Simulation summary

SbBO3 (P-1) / r2SCAN+rVV10 / C45 4.6 GPa / C46 -11.3 GPa / C56 2.0 GPa
tetragonal BaFeIrAs₂ (I-4m2) / r²SCAN / 5d-projected local density of states at the Fermi level per eV per barium atom 0.42 / 3d-projected local density of states at the Fermi level per eV per iron atom 1.03 / 5d-projected local density of states at the Fermi level per eV per iridium atom 0.83 / 4s-projected local density of states at the Fermi level per eV per arsenic atom 0.023 / 4p-projected local density of states at the Fermi level per eV per arsenic atom 0.32
tetragonal Ti₂VPd₉ (P4/mmm) / r²SCAN / V/N 14.7 Å³ per atom
orthorhombic Y₃ScTe₄ (Cmmm) / r2SCAN+rVV10 / C11 107 GPa / C12 16.7 GPa / C13 82.3 GPa / C22 173 GPa / C23 16.5 GPa / C33 106 GPa
trigonal SrLaNi₂Sb₂ (P-3m1) / r²SCAN / CIE 1976 lightness 66 / a* 13 / CIELAB yellow-blue coordinate b* 7 / colour coordinate C* (CIELAB) 15
α-LiAlH4 (P21/c) / r2SCAN shifted to the HSE06 gap / RI at 589 nm (vibration direction 46° from a) 1.69 / refractive index for 589 nm light polarised parallel to the b-axis 1.71 / n (λ = 589 nm, E at 23° to c) 1.71
schmitterite (uranyl tellurite) (Pbcm) / r2SCAN+rVV10 shifted to the HSE06 gap / E_onset (direct absorption, α = 1/μm) 3.97 eV / calculated absorption edge offset above E_g 0.12 eV / E_onset (direct absorption, α = 10/μm) 4.06 eV / direct contribution to the absorption coefficient at 589 nm 0.00 per μm / maximum theoretical PV efficiency for a 0.5-micrometer-thick absorber (direct absorption only) 0.0 %
cubic WTeS (F-43m) / r²SCAN / unscreened Drude plasma energy 2.04 eV / first (lowest) plasmon energy 20.91 eV / solar absorptance of an opaque sample 64 % / luminous transmittance T_lum for a 10 nm thin film 50 % / average interband dielectric loss factor ε″ over the 800–2500 nm band 14
RbCu(SeO4)2 (C2/m) / r²SCAN / formation energy from the elements -0.85 eV per atom
Zr3Ti3NiAs2 (P-62m) / r²SCAN / average Bader charge of Zr 1.12 e / average Bader charge of Ti 0.96 e / average Bader charge of Ni -2.31 e / average Bader charge of As -1.96 e
orthorhombic LaY₂Se₄ (Cmcm) / r2SCAN+rVV10 / C44 23.6 GPa / C55 35.1 GPa / C66 49.7 GPa
hexagonal MnCo₃ (P-6m2) / r²SCAN / Re ε_r at 633 nm wavelength -7.4 / ε″(633 nm) 25
Sr3Mg7Ge4 (C2/m) / r²SCAN / N(E_F) 0.28 per eV per atom
orthorhombic Y₂ZnTe₄ (Pnma) / HSE / calculated energy gap 1.67 eV
tetragonal ZrPd₅Al₄ (P4/mmm) / r²SCAN / N(E_F) 0.42 per eV per atom
rhombohedral KCrSe₂ (R3m) / r²SCAN / chromium site moment 3.00 μB